{"formula": "reaction MoCp2Cl2* + Al(CH3)3* → MoCp2Cl* + Al(CH3)3Cl* on Mo(110)", "xc": "harmonic transition-state theory on r2SCAN+rVV10//rev-vdW-DF2", "remark": "the same calculation in rev-vdW-DF2 missed its lab check on barriers; the barrier may be far too high, as the path may not begin at the reactant's lowest pose; DFT didn't follow the whole path", "log10 of the forward reaction rate per site in s⁻¹ at unit coverages and 200 °C": 2.1, "log10 of the forward reaction rate per site in s⁻¹ at unit coverages and 300 °C": 3.9, "log10 of the forward reaction rate per site in s⁻¹ at unit coverages and 400 °C": 5.2}